Computed values

Formula  Case  Theory  Remark  Result
amorphous SiO₂ dried to 1.4 free OH per nm², with strained Si atoms exposed  reaction Si2H6 → SiH2(SiH3)* + H* (opening one of the surface's Si-O bonds), A = 1.45 nm² per cell  r2SCAN+rVV10  one patch of a glass that a learned potential made; the slab has a lower form  Si–O separation at the saddle point for the bond that forms 2.06 Å; H–Si separation at the saddle point for the bond that forms 1.58 Å; Si–H separation at the saddle point for the bond that breaks 1.66 Å; O–Si separation at the saddle point for the bond that breaks 1.89 Å; minimum possible magnitude of the transition state's imaginary frequency 185 cm-1; ZPE contribution to the energy of the transition state measured from the separated reactants 0.10 eV
Si(100)-(2×1):H with one H on each dimer atom  etch step (*Si)2(*SiH)SiF + H2O(g) → (*Si)2SiF(OH) + *SiH2 (H2O breaking the Si-Si dimer bond), surface area of 1.18 nm² per cell  r2SCAN+rVV10  -  interatomic Si-O distance in the activated complex (bond made by the reaction) 1.88 Å; interatomic Si-H distance in the activated complex (bond made by the reaction) 2.23 Å; interatomic O-H distance in the activated complex (bond cleaved by the reaction) 1.01 Å; Si-Si interatomic distance at the saddle point, a bond the reaction breaks 3.11 Å; lower-bound estimate of the imaginary harmonic frequency at the transition state 235 cm-1